Computed values

Formula, Space group, Case, Functional, Defect formation energy (no ionic relaxation) [eV]
Ba5In2Bi5, C2/m, "neutral In vacancy, In-rich", r²SCAN+rVV10, 0.10